DFT results

We ran LAK on r2SCAN geometries on an O atom (bonded to 1 In, 1 Ga and 1 Zn; 2.31 Å from the defect) at interstitial H (charge +1; as a hydroxyl; nearest metals Zn at 2.4 Å, Ga at 2.5 Å, Ga at 2.6 Å, In at 2.8 Å and In at 3.0 Å) in InGaZnO4 in a low-density amorphous state at 4.75 g/cm³ (remark: such values missed their lab check; a learned potential made the glass; includes a lasting rearrangement of the glass) and found that its ¹⁷O quadrupolar coupling constant C_Q is 5.31 MHz.